Calculated properties

[DD-r²SCAN] monoclinic hafnium dioxide in P21/c, Rh incorporated on the Hf sublattice (RhHf), net spin 3 μB at charge +2 and 2 μB at charge +1 (remark: the same atoms are lower as another defect; the spin is unsure; a lower electronic state was found; from an extrapolated curve; such values missed their lab check): relaxation energy in charge state +2, from the equilibrium geometry of charge state +1 = 1.10 eV, mean number of phonons emitted (Huang–Rhys factor) on relaxing in charge state +2 from the charge +1 geometry = 34
[RPBE] Σ31 (7-32)[11-2] symmetric tilt grain boundary in fcc Al (remark: not checked against measurements): work of separation = 1.37 J/m2
[RPBE] HF adsorbed on Mo(110), with half a layer of O in threefold hollows (2×1), coverage 0.89 per nm², reacted: split into F (on Mo) and H (on Mo), 1 F-H bond opened (remark: not checked against measurements; other products may be lower): reactive adsorption energy from the gas (negative if exothermic) = -0.86 eV
[r²SCAN-D4/SMD//B3LYP-D4] the aqueous reaction Si(NH2)3(NHSi(OH)3) + H2O → Si(OH)(NH2)3 + Si(OH)3(NH2), undissociated molecules at 1 mol/L in pure water, no explicit solvent (remark: checked against only a few measurements): Gibbs free energy of reaction at 25 °C = -38.0 kJ mol⁻¹
[binary-encounter-Bethe (BEB) theory on Hartree-Fock orbitals with an ωB97M-V threshold] gaseous SbCl2(SMe), name: dichloro(methanethiolato)antimony (remark: not checked against measurements): maximum total electron-impact ionization cross section = 17.0 Å², electron energy E_max at peak ionization cross section = 65 eV
[HSE06 ΔSCF] amorphous InGaZnO4 capped with amorphous SiO2, Zn atom (bonded to 4 O at 1.97 to 2.05 Å; 6.0 Å into the amorphous InGaZnO4 from the interface) in a stack (remark: atoms' shifts narrowly missed their lab check; one small model of the interface): E_B − ⟨E_B⟩ for Zn 2p (average taken inside the amorphous InGaZnO4) = -0.19 eV
[scalar-relativistic LDA] an isolated pair of neutral Ru and Rh atoms, lowest electronic state found, head-on collision, by centre-of-mass energy (remark: not checked against measurements): r_min(E = 1 eV) = 1.635 angstrom, r_min(E = 3 eV) = 1.588 angstrom, r_min(E = 10 eV) = 1.481 angstrom, r_min(E = 30 eV) = 1.327 angstrom, r_min(E = 100 eV) = 1.116 angstrom, r_min(E = 300 eV) = 0.908 angstrom
[LAK on r²SCAN geometries] amorphous phase of InGaZnO4 (270 K/ps quench), O atom (bonded to 3 In and 1 Ga; 2.96 Å from the defect) at interstitial H (charge -1; as H on metal; nearest metals Zn at 1.7 Å, In at 1.8 Å, Ga at 3.0 Å, Zn at 3.0 Å and Ga at 3.5 Å) (remark: such values missed their lab check; a learned potential made the glass; usually not the lowest form at this charge): C_Q(¹⁷O) = -2.42 MHz